Formula  Case  Method  Intrinsic atomic orbital charge on Sn [e]  Intrinsic atomic orbital charge on the oxalate ligand [e]  Mean intrinsic atomic orbital charge per water ligand [e]  Intrinsic atomic orbital charge on the most positive H [e]
aqueous [Sn(C2HO4)(H2O)3]⁺  roughly square pyramidal, singlet, ligand bound by 2 carboxyl O, protonated at carboxyl O; ligand, in any protonation state: oxalate  ωB97M-V/SMD//B3LYP-D4 with no outer waters  1.22  -0.63  0.14  0.447